LaMgRu2Ge2 [P4mm] by r2SCAN => width of the photon-energy range with hyperbolic dispersion 0.00 eV, avg. Im ε_inter for λ from 800 to 2500 nm 11
AlSbSe3 [Cmc21] by r²SCAN+rVV10 => magnitude of the Sb quadrupole coupling constant 41.4 MHz, highest zero-field quadrupole resonance frequency of the Sb nuclei 11.3 MHz